* 4H-SiC [P63mc], Mg on Si's site next to Mg on Si's site, on the hexagonal site of Si and the quasi-cubic site of Si, net spin 2 μB at charge 0 and 3 μB at charge -1, in a metastable form at charge -1: DD-r2SCAN (remark: the spin is unsure; may be a broken-symmetry spin state; such values missed their lab check) classical (Franck-Condon) emission energy for radiative electron capture at charge 0 2.26 eV, vertical photoionisation energy for electron release from charge state -1 2.92 eV, vertical luminescence energy for valence-band hole capture, initial defect charge -1 0.58 eV, Franck-Condon photoionization energy for hole release from charge 0 1.25 eV
* hafnium zirconium oxide HfZrO₄ [Pc], S-for-O substitution, on the O sublattice with 2 Hf and 2 Zr neighbours, average bond length 2.19 Å, total magnetization 1 μB for q = +5 and 0 μB for q = +4, in a metastable structure at q = +5: r²SCAN (remark: it has rearranged away from the named sites; one charge is never the lowest (negative U); an unsure charge correction; one charge would lose its carrier to a band; a lower structure may be missing; such energies were too low in their lab check) classical (Franck-Condon) emission energy for radiative electron capture at charge +5 4.11 eV
* monoclinic HfO2 [P21/c], N on O's site next to Ta on Hf's site, on the O site with 3 Hf neighbours at a mean 2.08 Å, net spin 0 μB at charge +2 and 1 μB at charge +1: DD-r2SCAN (remark: one charge is never the lowest (negative U); a lower electronic state was found; such values missed their lab check) classical (Franck-Condon) emission energy for radiative electron capture at charge +2 0.95 eV
* rhombohedral perovskite LaAlO₃, O vacancy, μ_tot(q = +1) = 1 μB, μ_tot(q = 0) = 0 μB: r²SCAN (remark: such energies were too low in their lab check) classical (Franck-Condon) emission energy for radiative electron capture at charge +1 0.29 eV, vertical photoionisation energy for electron release from charge state 0 2.21 eV, vertical luminescence energy for valence-band hole capture, initial defect charge 0 2.18 eV, Franck-Condon photoionization energy for hole release from charge +1 4.10 eV
* beta-Ga₂O₃, defect pair of a Fe-for-Ga substitution and a H interstitial, on Ga bonded to 6 O at 2.00 Å on average, magnetization 4 μB per cell at charge +2 and 5 μB per cell at charge +1: DD-r2SCAN (remark: the pair isn't bound at some charges; such values missed their lab check) classical (Franck-Condon) emission energy for radiative electron capture at charge +2 3.80 eV
* wurtzite AlN [P6₃mc], Ti-for-Al substitution, μ_tot(q = +1) = 0 μB, μ_tot(q = 0) = 1 μB: HSE06 (remark: such energies were too low in their lab check) classical (Franck-Condon) emission energy for radiative electron capture at charge +1 1.18 eV, vertical photoionisation energy for electron release from charge state 0 2.91 eV, vertical luminescence energy for valence-band hole capture, initial defect charge 0 2.68 eV, Franck-Condon photoionization energy for hole release from charge +1 4.41 eV
* sapphire (Al₂O₃), defect pair of a C-for-O substitution and the O vacancy, M_tot = 0 μ_B at q = +2, M_tot = 1 μ_B at q = +1, metastable state at q = +1: r²SCAN (remark: it has rearranged away from the named sites; a lower electronic state was found; such energies were too low in their lab check) classical (Franck-Condon) emission energy for radiative electron capture at charge +2 1.71 eV, vertical photoionisation energy for electron release from charge state +1 6.74 eV, vertical luminescence energy for valence-band hole capture, initial defect charge +1 0.41 eV, Franck-Condon photoionization energy for hole release from charge +2 5.44 eV
* zinc-blende ZnS [F4̄3m], P-for-S substitution, μ_tot(q = 0) = 1 μB, μ_tot(q = -1) = 0 μB: DD-r2SCAN (remark: such values missed their lab check) classical (Franck-Condon) emission energy for radiative electron capture at charge 0 2.27 eV, vertical photoionisation energy for electron release from charge state -1 3.29 eV, vertical luminescence energy for valence-band hole capture, initial defect charge -1 0.64 eV, Franck-Condon photoionization energy for hole release from charge 0 1.66 eV
* rutile SnO₂ [P4₂/mnm], In-for-Sn substitution, μ_tot(q = 0) = 1 μB, μ_tot(q = -1) = 0 μB: HISS (remark: such values missed their lab check) classical (Franck-Condon) emission energy for radiative electron capture at charge 0 1.42 eV, Franck-Condon photoionization energy for hole release from charge 0 2.63 eV
* rutile TiO₂ [P4₂/mnm], vanadium-for-Ti substitution, μ_tot(q = 0) = 1 μB, μ_tot(q = -1) = 2 μB: HISS (remark: depends on the cell's size; such values missed their lab check) classical (Franck-Condon) emission energy for radiative electron capture at charge 0 0.47 eV, vertical photoionisation energy for electron release from charge state -1 2.99 eV
* diamond cubic Si, defect pair of In on a lattice site and S on a lattice site, μ_tot(q = +1) = 0 μB, μ_tot(q = 0) = 1 μB: HSE06 (remark: such energies were too low in their lab check) classical (Franck-Condon) emission energy for radiative electron capture at charge +1 0.14 eV, vertical photoionisation energy for electron release from charge state 0 0.23 eV, vertical luminescence energy for valence-band hole capture, initial defect charge 0 0.91 eV, Franck-Condon photoionization energy for hole release from charge +1 1.00 eV
* hexagonal La2O3 [P-3m1], N on O's site, net spin 0 μB at charge +1 and 1 μB at charge 0, in a metastable form at charge 0: DD-r2SCAN (remark: one charge is never the lowest (negative U); such values missed their lab check) classical (Franck-Condon) emission energy for radiative electron capture at charge +1 0.11 eV, vertical photoionisation energy for electron release from charge state 0 2.42 eV
* zinc-blende InP [F4̄3m], In-on-P antisite defect, μ_tot(q = 0) = 2 μB, μ_tot(q = -1) = 1 μB: DD-r2SCAN (remark: such values missed their lab check) classical (Franck-Condon) emission energy for radiative electron capture at charge 0 0.20 eV, vertical photoionisation energy for electron release from charge state -1 0.69 eV, vertical luminescence energy for valence-band hole capture, initial defect charge -1 0.79 eV, Franck-Condon photoionization energy for hole release from charge 0 1.28 eV
* hexagonal GaN, defect pair of a Fe-for-Ga substitution and the Ga vacancy, M_tot = 6 μ_B at q = -2, M_tot = 5 μ_B at q = -3, metastable state at q = -3: HSE06 (remark: the spin is unsure; such energies were too low in their lab check) classical (Franck-Condon) emission energy for radiative electron capture at charge -2 0.35 eV, vertical photoionisation energy for electron release from charge state -3 1.55 eV, vertical luminescence energy for valence-band hole capture, initial defect charge -3 1.66 eV, Franck-Condon photoionization energy for hole release from charge -2 2.86 eV
* cubic BAs [F-43m], Ti on B's site, net spin 0 μB at charge +1 and 1 μB at charge 0, in a metastable form at charge +1: HSE06 (remark: such energies were too low in their lab check) classical (Franck-Condon) emission energy for radiative electron capture at charge +1 1.49 eV, vertical photoionisation energy for electron release from charge state 0 1.57 eV, vertical luminescence energy for valence-band hole capture, initial defect charge 0 0.26 eV, Franck-Condon photoionization energy for hole release from charge +1 0.33 eV
* m-ZrO₂, Ni-for-Zr substitution, μ_tot(q = -2) = 2 μB, μ_tot(q = -3) = 1 μB: HISS (remark: the host also self-traps holes; such values missed their lab check) vertical luminescence energy for valence-band hole capture, initial defect charge -3 4.29 eV
* indium gallium zinc oxide InGaZnO₄ [P2/m], defect pair of a Ga-on-Zn antisite defect and a Zn-on-Ga antisite defect, ordered cation arrangement, net magnetization 1 μB (q = +1), 0 μB (q = 0), local-minimum rather than ground-state structure for q = 0: r²SCAN (remark: one charge would lose its carrier to a band; such energies were too low in their lab check) classical (Franck-Condon) emission energy for radiative electron capture at charge +1 1.46 eV, Franck-Condon photoionization energy for hole release from charge +1 0.33 eV
* cubic Y₂O₃ [Ia3̄], Zn-for-Y substitution, yttrium site having 6 oxygen neighbours, mean distance 2.28 Å, excess of spin-up over spin-down worth 3 μB at charge +2 and 2 μB at charge +1, charge +1 relaxed to a metastable form: HSE06 (remark: the same atoms are lower as another defect; the spin is unsure; such energies were too low in their lab check) classical (Franck-Condon) emission energy for radiative electron capture at charge +2 4.08 eV
* bixbyite In₂O₃ [Ia3̄], defect pair of a Mo-for-In substitution and the In vacancy, first In site 6-coordinate by O, mean 2.19 Å, second In site 6-coordinate by O, mean 2.19 Å, spin-only moments 0 μB (charge +2) and 1 μB (charge +1), charge +1 in a higher-lying local minimum: HSE06 (remark: one charge is never the lowest (negative U); the host also self-traps holes; such energies were too low in their lab check) vertical luminescence energy for valence-band hole capture, initial defect charge +1 1.01 eV
* diamond (C), S on a lattice site, μ_tot(q = +1) = 1 μB, μ_tot(q = 0) = 0 μB: DD-r2SCAN (remark: such values missed their lab check) classical (Franck-Condon) emission energy for radiative electron capture at charge +1 1.07 eV, vertical photoionisation energy for electron release from charge state 0 2.16 eV, vertical luminescence energy for valence-band hole capture, initial defect charge 0 3.42 eV, Franck-Condon photoionization energy for hole release from charge +1 4.52 eV
* alpha-quartz SiO₂, defect pair of a C-for-Si substitution and the O vacancy, M_tot = 0 μ_B at q = 0, M_tot = 1 μ_B at q = -1, metastable state at q = 0: DD-r2SCAN (remark: it has rearranged away from the named sites; such values missed their lab check) classical (Franck-Condon) emission energy for radiative electron capture at charge 0 2.03 eV, vertical photoionisation energy for electron release from charge state -1 5.49 eV, vertical luminescence energy for valence-band hole capture, initial defect charge -1 5.09 eV, Franck-Condon photoionization energy for hole release from charge 0 8.55 eV
* zircon-type HfSiO₄, Si-on-Hf antisite defect, μ_tot(q = +2) = 2 μB, μ_tot(q = +1) = 1 μB: DD-r2SCAN (remark: the same atoms are lower as another defect; such values missed their lab check) classical (Franck-Condon) emission energy for radiative electron capture at charge +2 6.00 eV, vertical photoionisation energy for electron release from charge state +1 8.54 eV, Franck-Condon photoionization energy for hole release from charge +2 2.59 eV